{"compound": "Mo24IrSi7", "space_group": "Im-3, #204", "method": "DFT (r2SCAN)", "formation enthalpy [eV/atom]": -0.3}
{"compound": "HfTe3", "space_group": "P2_1/m, #11", "method": "r2SCAN+D4", "density [g/cc]": 7.90, "signed distance to the hull of all other phases (positive above) [meV atom⁻¹]": 22, "DOS(E_F) [per eV per atom]": 0.31}
{"compound": "(201) LaCu5Sn surface", "space_group": "Pnma, #62", "method": "DFT (r2SCAN)", "surface energy σ [J m-2]": 1.3}
{"compound": "Ca2ZrO4", "space_group": "P4_122, #91", "method": "RPBE", "remark": "+0.17 eV on another face", "RPBE-calculated hydrogen adsorption energy ΔE_H* [eV]": 0.60}